compound	symmetry	case	theory	remark	result
Hf6C5O	C2/m	neutral Hf vacancy (site 1 of 2), 36-atom host supercell	HISS	-	DOS within ~0.4 eV of E_F 0.086 states/eV per atom
PdMo2Hf3(010) surface	Cmmm	film thickness 6.9 Å	r2SCAN	-	mean nearest-neighbour (NN) spacing 2.802 Å; extent of the slab's atomic coordinates along the surface normal 4.571 Å; shortest interatomic contact 2.785 Å
BaSrSnBiO6	F-43m	-	OFR2	-	DOS within ~0.4 eV of E_F 0.105 states/eV per atom
InLaSr(10-10) surface	P63/mmc	film thickness 9.7 Å	HSE06	-	calculated E_g 0.00 eV
Zn8HgCdS2Te8	Cm	-	r2SCAN	-	volume per atom 28.0 Å³/atom
Ga2ZrMg	P4/mmm	neutral interstitial N atom, 32 atoms per supercell, pure elements as reference	r2SCAN	-	defect formation enthalpy ΔH_f -0.33 eV
PbCs2Cl6(10-10) surface	P-3m1	film thickness 12.6 Å	LDA	-	ionization potential (IP) 6.38 eV
MoWSeTe3	-	substitutional S impurity at the Te site (site 1 of 3) in a sheet, sublattice concentration 1/18	WC	doubtful	E_vac − E_CBM 3.96 eV